First-principles data

crystal; space group; functional; magnetization M [μB per atom]
Mg2Cr3TiS8; R-3m; r²SCAN; 0.7
Li4Mn3Fe(BO3)4; P1; r2SCAN+U; 0.0
WPd6Al; P4/mmm; r²SCAN; 0.1
Na3Cu2US6; C2/m; r²SCAN; 0.1
Ba2MnS3F2; Pnma; r²SCAN; 0.4
Cu2HgMnS4; I-42m; r²SCAN; 0.4
Ti12IrIn3; P4/mmm; r²SCAN; 0.9
BaSrHfNbO6; F-43m; r²SCAN; 0.0
C10H11Br2CuNO5S; P-1; r2SCAN+rVV10; 0.0
CsRbMnF6; F-43m; r2SCAN+U; 0.3
CePt3Al5; Pnma; r²SCAN; 0.0
Ce2RuZn4; P4/nmm; r²SCAN; 0.0
TaVMoIr; F-43m; r²SCAN; 0.2
CaLa2CoO6; P-1; r2SCAN+U; 0.1
MnGeAsO; P4/nmm; r2SCAN+rVV10; 0.0
MnTiN2; I41/amd; r²SCAN; 0.9